We ran harmonic transition-state theory on rev-vdW-DF2 on the dissociation of adsorbed H2 into 2 H adatoms on Mo(110) with CH2CHCH2 preadsorbed at 2.7 nm⁻² (1.12 nm² of surface per periodic cell) (remark: this method missed its lab check on clean surfaces' barriers) and found that its log10 of the forward rate constant in s⁻¹ at 200 °C is 13.0, its log10 of the forward rate constant in s⁻¹ at 300 °C is 13.1, its log10 of the forward rate constant in s⁻¹ at 400 °C is 13.1, its log10 of the site-normalized backward rate constant in s⁻¹ at unit coverages, 300 °C is 4.8 and its log₁₀ of the reaction probability per gas-surface collision at 300 °C, without blocking by the layer is 0.0.